Calculated properties

Task: estimate the B3LYP-D4/C-PCM result for TS1 for Si-O cleavage of Si(OH)2F-OSiH3 (SiO2 cluster model) by aqueous F⁻ (2 further explicit waters, etchant at 1 mol/L, associative path; at this point: Si-F forms).
Answer: Si-O distance (bond to the leaving group) 1.632 Å, magnitude of the imaginary frequency 159 cm-1, Si-F distance (forming bond) 2.312 Å and angle between the forming bond and the bond to the leaving group 81 degrees

Q: What does r2SCAN give for Sc on Zr's site next to Ti on Zr's site in monoclinic ZrO2 (P21/c) (charge -1) (remark: such values missed their lab check, which had only other elements)?
A: The initial-state Zr 3d binding-energy shift from the perfect crystal (one atom 3.1 Å from the defect's centre) is -0.13 eV.

Task: estimate the r2SCAN molecular dynamics result for the recoil ejection of Ru from the surface of Ru(10-10) without adsorbates (outermost Ru, 8-fold Ru-Ru bonded to the surface, knocked at 25° to the outward normal with a random open azimuth, 11.24 eV recoil, single trajectory, 0.92 nm² slab cell, 0 K).
Answer: gain in potential energy (at 128.13 fs) 7.24 eV, gain in potential energy (at 162.59 fs) 7.49 eV and gain in potential energy (at 201.72 fs) 7.53 eV

Q: What does RPBE//r2SCAN+rVV10 give for the ligand transfer F* + AlF(CH3)2 → CH3* + AlF2(CH3), which hands CH3 to a top Zn atom (originally bonded to 4 F and 1 O) on fluorinated wurtzite ZnO(10-10), with 11.9 F per nm² (1.34 nm² cell) (remark: not checked against measurements; the surface is metastable, as it has a lower form)?
A: The adsorption energy before reaction (negative if bound) is -0.49 eV, the reaction energy (from the separated reactants to the separated products) is -0.41 eV, the reaction energy (from the separated reactants to the adsorbed products, before desorption) is -0.79 eV, the desorption energy of the gaseous product is 0.38 eV and the reaction energy (from the separated reactants to the separated products, in the surface's lowest form found) is -0.66 eV.

Q: What does PBEsol give for the band of the Mo-C stretch of CH3 bonded to Mo and Si (mixed with the skeletal bend at Si bonded to three C and three Mo; one mode per cell) at the reacting site before the step F* + SiMe3* → SiMe3F (earlier: SiMe3F dissociates at its bond to F) on uncovered (110) face of molybdenum (1.1 nm² per periodic cell) (remark: such values missed their lab check in r2SCAN+rVV10)?
A: The harmonic wavenumber is 332 cm-1.

Task: estimate the HISS + transition-state theory with a kT/h prefactor result for a near-interface Ga dangling bond backed by three As, Al2O3 on In0.5Ga0.5As(110) (0.8 Å into the In0.5Ga0.5As from interface 2, the lower (110) face of In0.5Ga0.5As against Al2O3, total charge +1, reaction: Ga-H + H in a bond of the channel → bare Ga + H2) (remark: one path at one site in one model; the bonds that change differ from those named; not checked against measurements).
Answer: log10 of the zero-point-corrected forward rate per second (at 125 °C) -0.5, log10 of the zero-point-corrected forward rate per second (at 400 °C) 5.2, log10 of the zero-point-corrected reverse rate per second (at 125 °C) -3.1 and log10 of the zero-point-corrected reverse rate per second (at 400 °C) 3.7

Task: estimate the r2SCAN+rVV10 on rev-vdW-DF2 geometries result for an ordered monolayer of the phosphonic acid C18H39O3P (R-PO(OH)2 → RPO3* + H2, R = octadecyl) on clean Rh(111) single-crystal surface (remark: this kind of calculation missed its lab check).
Answer: packing density with the lowest energy per molecule (out of 3.22, 4.02 and 4.6) 4.02 molecules/nm²

Q: What does HSE06 (partly with r2SCAN force constants) + T-matrix give for platinum substituting for carbon in 3C-silicon carbide (q = +1, spin S = 1/2) (remark: not checked against measurements; the defect's scattering is probably a little low; a charged defect's resonance can depend on the cell's size; leaves out scattering by the defect's spin or reorientation; from a small supercell, whose images affect the defect strongly)?
A: The lowest resonant phonon-scattering frequency (sharp or broad, from the scattering phase shifts) is 2.6 THz.

Q: What does transition-state theory on PBEsol give for isolated Ag(ads) at step B (triangular microfacet) of Pd(111) (remark: the same calculation in r2SCAN+rVV10 missed its lab check on barriers; the program warned about an electronic state)?
A: The rate per path of hopping along the step's foot (25 °C) is 660000 s⁻¹, the rate per path of hopping along the step's foot (100 °C) is 1.3e+07 s⁻¹, the rate per path of hopping along the step's foot (250 °C) is 3.8e+08 s⁻¹ and the rate per path of hopping along the step's foot (400 °C) is 2.5e+09 s⁻¹.

Task: estimate the r2SCAN result for a Ga atom (bonded to 4 O; 3.44 Å from the defect) at interstitial H (charge -1; as H on metal; nearest metals Zn at 1.6 Å, Zn at 1.8 Å, Ga at 2.5 Å, Zn at 3.1 Å and Zn at 3.3 Å) in amorphous In-Ga-Zn-O (In:Ga:Zn = 1:3:6) (remark: not checked against measurements; a learned potential made the glass; usually not the lowest form at this charge; without the cell's charged background, about 0.2 eV higher per unit of positive charge; with the core hole its sign may differ).
Answer: initial-state Ga 1s binding-energy shift (relative to its element's mean in the defect-free film) -0.38 eV and initial-state Ga 1s binding-energy shift (relative to the same atom without the defect) -0.09 eV

Task: estimate the r2SCAN result for N diffusion in bulk bcc W (remark: this method missed its lab check).
Answer: migration barrier of the interstitial N 0.82 eV

Q: What does binary-encounter-Bethe (BEB) theory on G0W0 levels//ωB97X-D3(BJ) give for gaseous triazole (name: 1,2,4-triazole) (remark: not checked against measurements)?
A: The total electron-impact ionization cross section at 12 eV is 0.339 Å², the total electron-impact ionization cross section at 15 eV is 1.30 Å², the total electron-impact ionization cross section at 20 eV is 3.17 Å², the total electron-impact ionization cross section at 30 eV is 6.23 Å², the total electron-impact ionization cross section at 50 eV is 9.07 Å² and the total electron-impact ionization cross section at 70 eV is 9.87 Å².

Task: estimate the HSE06+D3(BJ) result for an O vacancy near the interface of amorphous Al2O3 on monolayer MoS2 (1.5 Å from interface 1 on the amorphous Al2O3 side) (remark: one site in one model; shallow levels aren't counted; includes a wider rearrangement of the stack; a lower structure may be missing).
Answer: stable charge across the gap of monolayer MoS2 2 e

Task: estimate the HSE06 result for arsenic substituting for selenium in zinc-blende ZnSe (F-43m) (net magnetization 1 μB (q = 0), 0 μB (q = -1)) (remark: such values missed their lab check).
Answer: emission width at 0 K (electron capture at charge 0) 0.24 eV

Task: estimate the r2SCAN with HSE06 band edges result for a boron interstitial defect in cubic Ga3AlP4 (P-43m) (ordered alloy) (remark: a lower state may be missing; a charge may not be stable; such peaks were too low in GaN).
Answer: emission peak if radiative (hole capture at charge 0) 1.39 eV

Task: estimate the r2SCAN on r2SCAN+rVV10 geometries result for a surface O atom (bonded to Ga, and to W of the adsorbate; 0.1 Å below the adsorbate-free surface's top heavy atom) beside the adsorbed product of the step O-H* + WF6 → O-WF5* + HF on GaAs(110), with one OH on each top Ga and one H on each top As (coverage 0.74 per nm²) (remark: the surface is metastable, as it has a lower form; the product may have lower forms).
Answer: Bader charge of O (ground state) -1.07 e